{"formula": "a-Si3N4 slab terminated by NH2 (4.3 nm⁻²) and NH (4.3 nm⁻²)", "case": "inhibitor layer of phenol (bound by phenol → C6H5O* + H*, opening a bond of the surface), 1.16 nm² surface unit cell, packing density 0.9 molecules/nm²", "xc": "r2SCAN+rVV10", "remark": "one patch of a glass that a learned potential made; sensitive to the site; the slab has a lower form", "average O-Si bond length to the surface [Å]": 1.68, "mean Bader charge of the largest adsorbed fragment of a molecule [e]": -0.87, "change in the surface-normal dipole moment per cell compared with the uninhibited surface, positive if its positive end is on the vacuum side [e Å]": -0.12}
{"formula": "methylated a-SiO2 representing SiOCH, with surface densities of 2.8 nm⁻² for Si-CH3 and 1.4 nm⁻² for OH", "case": "full inhibitor layer of butyltrihydroxysilane (bound by Si(nBu)(OH)3 → SiC4H11O3* + H*, opening a bond of the surface), 1.45 nm² surface unit cell, packing density 2.8 molecules/nm²", "xc": "r2SCAN+rVV10", "remark": "one patch of a glass that a learned potential made; the slab may have a lower form", "average O-Si bond length to the surface [Å]": 1.61, "mean Bader charge of the largest adsorbed fragment of a molecule [e]": -0.84, "change in the surface-normal dipole moment per cell compared with the uninhibited surface, positive if its positive end is on the vacuum side [e Å]": -0.26}
{"formula": "H-terminated Si(100)-(2×1), one H per surface dimer atom", "case": "inhibitor layer of ethanol (bound by EtOH → C2H5O* + H*, opening a bond of the surface), 1.18 nm² surface unit cell, packing density 0.8 molecules/nm²", "xc": "r2SCAN+rVV10", "remark": "this layer may not form", "average O-Si bond length to the surface [Å]": 1.65, "mean Bader charge of the largest adsorbed fragment of a molecule [e]": -0.84, "change in the surface-normal dipole moment per cell compared with the uninhibited surface, positive if its positive end is on the vacuum side [e Å]": 0.18}